Simulation summary

* AlZnNi$_{4}$Zr$_{2}$ [P$\bar{3}$m1, trigonal]: DFT-PBEsol density of states within about 0.2 eV of the Fermi energy 0.700 states/eV per atom, G$_{Hill}$ 59.87 GPa, E$_{Hill}$ 159.9 GPa, elastic stiffness coefficient c$_{11}$ 248.7 GPa, elastic stiffness coefficient c$_{12}$ 129.5 GPa, elastic stiffness coefficient c$_{13}$ 113.0 GPa
* Fe5PtPd4 [Cmmm]: EAM (force field) volume 13.2 Å3/atom
* Pd$_{3}$Rh [Pmmm, orthorhombic]: MS-PBEl avg. Fermi velocity v$_{F}$ 2.376 10⁵ m/s
* nickel trialuminide [Pmmm, orthorhombic]: DFT (LDA) theoretical band gap E$_{g}$ 0.00 eV [experiment: NiAl3 (Pnma): band gap 0 eV (metallic, no gap)]
* Co$_{2}$BiF$_{9}$ [P321, trigonal]: optB88-vdW magnetization M 0.60 μB/atom
* In$_{3}$ZnAu$_{2}$ [Pn$\bar{3}$m, cubic], on the lattice of Au2Al3Zn: MACE-MPA-0 (machine-learned potential) polycrystalline P-wave velocity 4.366 km/s, transverse elastic wave velocity in the polycrystal 1.044 km/s, Debye characteristic temperature from elastic data 133.7 K
* MnFe5Co2 [Pmmm], on the lattice of MnFe5Pd2: DFT-PBEsol density of states within about 0.2 eV of the Fermi energy 0.826 states/eV per atom, spin polarization near the Fermi level -9.37 %, largest single-site spin moment (m$_{max}$) 2.964 μ_B
* CeY3Rh4P4 [C2], -1% biaxial strain in the (001) plane: DFT-r2SCAN (remark: doubtful: the average over energy may be far from the value at the Fermi level itself, and can even change the other way) density of states within about 0.4 eV of the Fermi energy 0.837 states/eV per atom
* SnNaH [P2$_{1}$/m, monoclinic]: DFT-PBEsol ΔH$_{f}$ -0.13 eV/atom
* NiCu$_{2}$ [P$\bar{3}$m1, trigonal]: DFT-PBEsol theoretical band gap E$_{g}$ 0.00 eV
* CoNiSe$_{3}$ [Cmc2$_{1}$, orthorhombic]: DFT (LDA) density of states within about 0.2 eV of the Fermi energy 0.743 states/eV per atom
* HgNa$_{2}$SiSSe$_{3}$ [Cm, monoclinic], on the lattice of Ag2HgSiSSe3: DFT-HSE06 theoretical band gap E$_{g}$ 1.87 eV